Simulation summary

compound & space group & case & functional & result \\
\hline
cubic Ti2WRe & Fm-3m & - & PET-OMAD, Reuss's bound at 300 K (on a structure that the potential relaxed and DFT didn't) & Reuss bulk modulus at 300 K by a learned potential 193 GPa \\
Ba2ZrTiO6 & P4mm & - & the Bethe-Salpeter equation (on r2SCAN's bands) & binding energy of the lowest singlet exciton by the Bethe-Salpeter equation 0.572 eV; height of the first bright exciton above the lowest singlet 439 meV; total oscillator strength of the first bright exciton 0.18 per nm³; best-polarised oscillator strength of the first bright exciton 0.3 per nm³; height of the lowest singlet exciton above the lowest triplet 62.0 meV \\
orthorhombic BaSiN2 & Cmce & - & r²SCAN & energy of formation -1.4 eV/atom \\
trigonal ZrVSb & P-3m1 & - & r²SCAN & largest atomic moment 2.21 μB; magnetisation 0.00 T; size of the spin polarisation at Fermi level 0.0 %; lead of parallel spins over the best other order -27 meV per magnetic atom \\
LiB2CN & Pbcm & - & HSE06 & calculated band gap 2.5 eV \\
rhombohedral AcGaO3 & R-3c & - & HSE06 & calculated band gap 4.9 eV \\
orthorhombic Ca2GaN & Cmcm & - & r2SCAN+rVV10 & density 3.39 g/cm³; energy above competing phases 57 meV/atom; cohesive energy 3.86 eV/atom; states at Fermi level 0.31 per eV per atom \\
Na2SiO3 & Cmc21 & - & at 0 K, r2SCAN & largest clamped Pockels coefficient r 0.40 pm/V; largest clamped n³r over the permittivity along the field 0.23 pm/V; clamped n³r in the best direction 1.4 pm/V \\
orthorhombic chromium selenide bromide & Pmmn & double counting: following, kelvin: 600 & PBEsol+DMFT at 600 K & magnetic ions' share of the states at the poorer edge of the gap by DMFT, taken as 0 if there is no gap or a wide band sets it 55 % \\
antiperovskite Fe3SnN & - & - & r²SCAN & largest atomic moment 2.14 μB; magnetisation 1.27 T; size of the spin polarisation at Fermi level 36 %; lead of parallel spins over the best other order 11.3 meV per magnetic atom \\
orthorhombic calcium diazide & Fddd & gap: own, wavelength: 589, thickness: 500 & r2SCAN with independent particles and r2SCAN's gap & electronic permittivity by independent particles 4.02 \\
Ba2AuSb & Fm-3m & - & HSE06 & static permittivity 27 \\
triclinic NaHTeO3 & P-1 & - & HSE06 & net moment 0.0 μB/atom \\
rhombohedral RhTe6Cl3 & R-3c & - & r2SCAN+D4, averaged at 300 K & mean hole mass 0.66 mₑ \\
orthorhombic sodium tellurate(VI) & Cmmm & - & HSE06 & calculated least direct gap 3.84 eV \\
hexagonal Y6Cu5Si7 & P-62m & - & PBEsol & net moment 0.0 μB/atom \\
KLiCoH5 & Amm2 & - & r²SCAN & highest vibration at Γ, without the longitudinal shift 1852 cm⁻¹; frequency of the strongest infrared line 1496 cm⁻¹; share of the strongest infrared line in the strength of all 57 %; strength of the strongest infrared line 6072 km/mol per formula unit; strength per volume of all the infrared lines 122.26 km/mol per Å³ \\
orthorhombic bismuth tellurium bromide & Pnma & - & r2SCAN+rVV10 & net moment 0.0 μB/atom \\
rhombohedral InNb2S4 & R-3m & - & r2SCAN+rVV10 & energy of formation -1.1 eV/atom \\
hexagonal BaB2C6 & P6/mmm & - & PBEsol, harmonic & lowest optical phonon at Γ (negative if imaginary) by PBEsol 68 cm⁻¹; highest phonon at Γ without the LO shift by PBEsol 1372 cm⁻¹; lowest phonon among the waves that double the cell (negative if imaginary) by PBEsol 28 cm⁻¹; most imaginary phonon (negative, or 0 if there is none) by PBEsol 0 cm⁻¹; top of the phonon spectrum by PBEsol 1398 cm⁻¹; mean phonon frequency by PBEsol 741 cm⁻¹ \\
hexagonal LuNiP & P-6m2 & - & PBE & volume 16 Å³/atom \\
rhombohedral BiInSe3 & R3m & - & r²SCAN & electronic permittivity 10.92; lowest optical vibration 34 cm⁻¹; highest vibration at Γ, with the longitudinal shift 197 cm⁻¹; largest principal refractive index 3.53; mean Born charge of In 3.87 e \\
cubic LiPtBi & F-43m & - & r²SCAN & energy of formation -0.5 eV/atom \\
tetragonal BaZn2ThO5 & P4/mmm & - & r²SCAN & holes' distance to the next band at their edge 0.15 eV; electrons' least distance to the next band, among the states near their edge 1.45 eV; holes' least distance to the next band, among the states near their edge 0.13 eV \\